We ran DFT-PBEsol on wurtzite CdS and found that its shear modulus (Hill average) is 17.32 GPa, its Young's modulus (Hill average) is 47.51 GPa, its elastic constant C11 is 86.01 GPa, its elastic constant C12 is 52.70 GPa and its elastic constant C13 is 45.39 GPa. Experiment gives CdS (P63mc) a shear modulus of 15 GPa (hexagonal, polycrystal, 293 K), a Young's modulus of 42 GPa, a C11 of 85.65 GPa (hexagonal, single crystal, 298 K), a C12 of 58.1 GPa (wurtzite, 300 K) and a C13 of 46.2 GPa (single crystal, 298 K). When cubic Li3Bi is calculated with DFT-PBEsol, the shear modulus (Hill average) is 23.46 GPa, the Young's modulus (Hill average) is 55.85 GPa, the elastic constant C11 is 41.89 GPa, the elastic constant C12 is 24.13 GPa and the elastic constant C44 is 43.90 GPa. When PtAgAu2 (space group No. 10) is calculated with EAM (force field), the shear modulus (Hill average) is 33.09 GPa, the Young's modulus (Hill average) is 92.75 GPa, the Poisson's ratio (Hill average) is 0.401, the longitudinal speed of sound in a polycrystal is 3.358 km/s, the transverse speed of sound in a polycrystal is 1.363 km/s and the elastic Debye temperature is 181.4 K. When SiGe (space group No. 156) is calculated with MACE-MPA-0 (machine-learned potential), the shear modulus (Hill average) is 46.01 GPa, the Young's modulus (Hill average) is 115.1 GPa, the elastic constant C11 is 141.8 GPa, the elastic constant C12 is 52.21 GPa, the elastic constant C13 is 35.31 GPa and the elastic constant C33 is 164.7 GPa. We ran AM05 on GeSi3 (space group P-4m2) and found that its shear modulus (Hill average) is 58.05 GPa, its Young's modulus (Hill average) is 141.5 GPa, its elastic constant C11 is 168.8 GPa, its elastic constant C12 is 28.44 GPa and its elastic constant C13 is 54.64 GPa. We ran rigid-ion Morse (force field) on Ba2SrTi3O9 (space group No. 65) and found that its shear modulus (Hill average) is 89.33 GPa and its Young's modulus (Hill average) is 226.9 GPa. When Ga4AlBP6 (space group Cm) is calculated with MACE-MPA-0 (machine-learned potential), the shear modulus (Hill average) is 40.95 GPa and the Young's modulus (Hill average) is 105.3 GPa. We ran MACE-MPA-0 (machine-learned potential) on MgZnO2 (space group P3m1) and found that its shear modulus (Hill average) is 43.37 GPa, its Young's modulus (Hill average) is 116.7 GPa and its energy relative to the Pmc21 structure is 4.60 meV/atom. We ran MACE-MPA-0+D3(BJ) (machine-learned potential) on Sr2HfZrO6 (space group No. 12) and found that its shear modulus (Hill average) is 83.49 GPa, its Young's modulus (Hill average) is 213.2 GPa and its energy relative to the Pmna structure is -0.710 meV/atom. When SnSiC2 (space group No. 186) is calculated with PET-OMat-S+D3(BJ) (machine-learned potential), the shear modulus (Hill average) is 122.2 GPa, the Young's modulus (Hill average) is 293.5 GPa, the elastic constant C11 is 332.2 GPa, the elastic constant C12 is 87.99 GPa, the elastic constant C13 is 57.24 GPa and the elastic constant C33 is 401.5 GPa. We ran PET-MAD-S 1.6 (machine-learned potential) on PbSi3Ge4 (space group No. 6) and found that its shear modulus (Hill average) is 35.87 GPa and its Young's modulus (Hill average) is 90.97 GPa. When ScZrPt4 (space group F-43m) is calculated with PET-OMat-S (machine-learned potential), the shear modulus (Hill average) is 89.91 GPa, the Young's modulus (Hill average) is 233.3 GPa, the elastic constant C11 is 276.6 GPa, the elastic constant C12 is 149.8 GPa and the elastic constant C44 is 113.7 GPa.